According to DD-RSH-CAM, Ba₃SrNb₂O₉ [P3̄m1, No. 164] has a computed electronic band gap of 5.8 eV.
According to DFT-HSE06, LuMgNO [P4/mmm, No. 123] (biaxial ε_∥ = +2%, (110) plane) has a computed electronic band gap of 2.1 eV.
According to DFT (LDA), Ir₃Si₂ [P3̄m1, No. 164] has a computed electronic band gap of 0.0 eV.
At the r2SCAN+SOC level, Ti₂S [P6₃/mmc, No. 194] (keeping the Zr₂S lattice) shows a computed electronic band gap of 0.0 eV. As measured, unstrained Ti2S (Pnnm) has a band gap of 0 eV (metallic, no gap).
According to r2SCAN+D3(BJ), VWSe₃Te [P3m1, No. 156] (remark: doubtful: the gap is so narrow that the bands may be crossed or inverted) has a computed electronic band gap of 0.0 eV.
According to DFT-HSE06, Mo₃Cu₂Al₃ [P3m1, No. 156] (keeping the Ta₃Cu₂Al₃ lattice) has a computed electronic band gap of 0.0 eV.
At the PBE0 level, Ag₂TlBiCl₆ [R3, No. 146] shows a computed electronic band gap of 4.5 eV.
According to GW (G0W0@HSE06), Al₂SnSe [I4̄2d, No. 122] (biaxial ε_∥ = +1%, (110) plane) has a computed electronic band gap of 1.7 eV.